crystal  case  method  remark  summed IR stretch intensity (after the step, E ⊥ surface) [km/mol]
α-cristobalite SiO$_{2}$(101) surface with 4.9 single silanol groups per nm²  those unreacted O-H bonds that were held in place (2 per cell) around the step Ta-O-H* + HfCl4 → Ta-O-HfCl3* + HCl (earlier: TaCl5 binds at O-H and loses Cl as HCl, then H2O replaces the grafted group's Cl with OH, releasing HCl (four times)), cell area 1.6 nm²  finite-field PBEsol  not checked against measurements; the product may have lower forms; each bond is taken as a local mode  6